{"formula": "ordered CaAl₀.₅Ga₃.₅", "sg": "C222", "xc": "DFT (PBEsol)", "theoretical density [g cm⁻³]": 5.047, "⟨dNN⟩ [Å]": 2.660, "lattice parameter along the a axis [Å]": 6.053, "unit cell dimension b [Å]": 10.69, "unit cell dimension c [Å]": 6.053, "average distance d_avg from Al to the 4 nearest atoms [Å]": 2.582}
{"formula": "Sr₂B₄SnPbS₁₂", "sg": "P1̄", "xc": "DFT (PBEsol)", "remark": "doubtful", "effective mass of electrons [m0]": 0.85}